Calculated properties

* amorphous SiO2 surface with 4.1 OH nm⁻², etch step (*O)2SiF(OH) + HF(g) + HF(g) → (*O)SiF2(OH) + *OH + HF(g) (HF breaking the Si-O back bond, with a second HF as the proton's relay), initial first coordination shell of one Si: F at 1.59 Å and O at 1.59, 1.61, 1.63 Å, in-plane cell area 1.45 nm²: RPBE//r2SCAN+rVV10 (remark: not checked against measurements; one patch of a glass that a learned potential made; one site of one small amorphous model; the reference surface relaxed to a lower form; the surface is metastable, as it has a lower form) combined adsorption energy of the two reactant molecules before reaction (negative = exothermic) -0.37 eV, E_rxn, isolated reactants to isolated products 0.09 eV, reaction energy from the separated reactants to the separated products, at the best site found -0.55 eV, reaction energy from the separated reactants to the adsorbed products, before desorption -0.26 eV
* non-crystalline Si3N4 with surface concentrations [NH2] = 4.3 nm⁻² and [NH] = 4.3 nm⁻², etch step (*N)SiF3 + HF(g) + NH3(g) → *NH + NH3(g) + SiF4(g) (HF breaking the last Si-N back bond, with NH3 as the proton's relay; once the site has reacted with 2 HF; the site also has a dative bond to *NH2), attack on the 1.73 Å bond of Si, initially 1.61, 1.61 and 1.63 Å from its three F neighbours and 1.73 and 2.15 Å from its two N neighbours, 1.16 nm² slab cell: RPBE//r2SCAN+rVV10 (remark: not checked against measurements; one patch of a glass that a learned potential made; one site of one small amorphous model; the surface is metastable, as it has a lower form) combined adsorption energy E_ads of both molecules in the pre-reaction complex (negative if favourable) -0.68 eV
* Si(111) whose top-layer Si atoms each carry one H, etch step (*Si)SiBr3 + HF(g) + H2O(g) → *SiH + H2O(g) + SiBr3F(g) (HF breaking the last Si-Si back bond, with H2O as the proton's relay), 1.15 nm² surface cell: r2SCAN+rVV10 (remark: not checked against measurements) combined adsorption energy of the two reactant molecules before reaction (negative = exothermic) -0.77 eV, E_rxn, isolated reactants to isolated products -0.97 eV, reaction energy from the separated reactants to the adsorbed products, before desorption -1.40 eV, ΔE_des for both gaseous products 0.42 eV